First-principles data

AlB4N4P (space group No. 160) by PET-OMat-S (machine-learned potential) -> arithmetic mean of the Voigt and Reuss shear moduli 165.3 GPa, VRH-averaged elastic modulus E 405.1 GPa, C11 440.8 GPa, C12 134.7 GPa, C13 109.1 GPa, C33 649.7 GPa
copper germanium telluride (Cu2GeTe3) (space group No. 44), under uniaxial strain of -2.25% in the [001] direction by HISS -> cell volume per atom 26.6 Å³ per atom
phosphorus trichloride (PCl3) (space group No. 173) by DFT (LDA) -> arithmetic mean of the Voigt and Reuss shear moduli 5.66 GPa, VRH-averaged elastic modulus E 14.65 GPa, C11 18.78 GPa, C12 6.87 GPa, C13 10.10 GPa
MoRh2Zn (space group P4/mmm) by DFT-HSE06 -> cell volume per atom 13.8 Å³ per atom
BaRh2Cu (space group R-3m) by DFT-r2SCAN -> phonon-limited in-plane resistivity ρab at 300 K 40.09 μΩ cm, 300 K lattice-scattering resistivity along c 554.9 μΩ cm, e-ph coupling constant 0.403, mean free path of electrons at 300 K 5.792 nm
Cu2Ag (space group No. 227), constrained to the Cu2In lattice by DFT-PBEsol -> electronic density of states near the Fermi level (within about 0.2 eV) 0.337 states/eV per atom, directionally averaged bare plasma frequency 6.646 eV, directionally averaged resistivity–mean free path product 9.854 10⁻¹⁶ Ω m²
In2SbTe (space group No. 123) by TM -> ΔHf -0.16 eV atom⁻¹
LaRhGa6 (space group No. 123) by DFT-r2SCAN -> intrinsic resistivity at 300 K 21.7 μΩ cm
Ag3AsS2Te2 (space group No. 5) by HISS -> me* 0.17 mₑ
ZnRh2 (space group No. 227), constrained to the MgRh2 lattice by WC (remark: doubtful) -> total magnetic moment per atom 0.00 Bohr magnetons per atom
BaSr2Pb3S6 (space group No. 12) by DFT-r2SCAN -> average Sr-site bond length (6 nearest neighbors) 3.018 Å
Ti2GeO6 (space group No. 162) by rigid-ion Morse (force field) -> C44 131.2 GPa, ν_VRH 0.277, vL (polycrystal) 9.135 km s⁻¹, isotropic aggregate VS 5.077 km s⁻¹, θD^el 781.1 K
ordered TiGa0.5Al1.5 (space group No. 166) by DFT-PBEsol -> cell volume per atom 15.5 Å³ per atom
BeZnCdTe3 (space group No. 9) by DFT-r2SCAN -> cell volume per atom 28.3 Å³ per atom
ordered CuGa0.5Al0.5TeSe (space group No. 5) by MN12-SX -> computed Eg (direct) 1.554 eV
ScHfZnSn (space group No. 99) by DFT-PBEsol -> electronic density of states near the Fermi level (within about 0.2 eV) 1.024 states/eV per atom, average Fermi velocity 2.510 10⁵ m/s, arithmetic mean of the Voigt and Reuss shear moduli 34.23 GPa, VRH-averaged elastic modulus E 91.36 GPa, C11 142.8 GPa, C12 56.65 GPa
In5As3SO2 (space group Pmm2) by DFT-r2SCAN (remark: doubtful: the cell and its end members may not have kept one structure) -> E_mix (ref. In5As3S3 and In5As3O3, both Pmm2) 27.40 meV/atom
La2Al3Ge (space group Pmm2) by HISS -> computed Eg 0.00 eV
ordered In0.25Ga0.75P0.75As0.25 (space group No. 38), under uniaxial strain of -1% in the [001] direction by DFT-HSE06 -> computed Eg 1.76 eV
ordered Ta0.5Nb0.5Mo2 (space group No. 164) by DFT-r2SCAN -> lattice parameter a 4.503 Å, unit-cell parameter c 5.573 Å, crystal density 11.16 g/cm³, mean NN distance 2.754 Å
KSnSe3 (space group No. 2) by DFT-r2SCAN -> low-frequency dielectric constant 11.6
TlK4CuO2S (space group No. 123) by DFT-PBEsol -> C33 76.02 GPa, C44 6.83 GPa, ν_VRH 0.328, vL (polycrystal) 3.585 km s⁻¹, isotropic aggregate VS 1.814 km s⁻¹, θD^el 203.5 K
RbAu5 (space group No. 191) by DFT-HSE06 -> computed Eg 0.00 eV
SrIn2Se4 (space group No. 97) by r2SCAN+D3(BJ) (remark: without LO-TO splitting) -> highest phonon wavenumber at q = 0 (without LO–TO splitting) 248 cm⁻¹